Computed values

r2SCAN run on Ba₃MgO₄ (space group Cmcm, no. 63) finished: net magnetic moment μ = 0.00 Bohr magnetons per atom
PET-MAD, harmonic, on a structure that the potential relaxed and DFT didn't run on TiSi2N4 (space group Pnma) finished: minimum optical mode frequency at Γ from a machine-learning force field (MLFF, imaginary modes negative) = 87 cm⁻¹, ω_max(Γ) (MLIP, no LO-TO splitting) = 1084 cm⁻¹, lowest vibrational wavenumber among modes that double the unit cell (machine-learned force field, negative when imaginary) = 54 cm⁻¹, wavenumber of the largest imaginary mode from a machine-learned force field (written as negative, 0 if absent) = 0 cm⁻¹, maximum phonon frequency (machine-learning potential) = 1084 cm⁻¹, ⟨ω_ph⟩ (ML potential) = 537 cm⁻¹
r2SCAN run on B₄Mo₄Rh (space group C2/m, no. 12) finished: mean atomic volume = 10.8 Å³/atom
r2SCAN+U+rVV10 run on Mg₃O₅Te (space group P1̄, no. 2), spin-paired calculation finished: E_form = -2.40 eV per atom
r2SCAN+rVV10 run on La₂Te₄V (space group Pbam, no. 55) finished: net magnetic moment μ = 0.00 Bohr magnetons per atom
r2SCAN run on BiInO4 (space group P2/c) finished: calculated smallest direct band-gap energy E_g,dir = 0.24 eV
r2SCAN run on CoNi2Cu (space group P4/mmm) finished: net magnetic moment μ = 0.81 Bohr magnetons per atom
r2SCAN run on MgSc₅Si (space group Cm, no. 8) finished: theoretical density = 2.90 g/cc, decomposition energy ΔE_d (compound minus competing phases) = 134 meV per atom, cohesion energy = 3.97 eV per atom, Fermi-level density of states = 0.79 per eV per atom